First-principles data

r²SCAN run on LaLu5Os2Rh2 [P4/mmm] finished: net spin moment = 0.00 μB per atom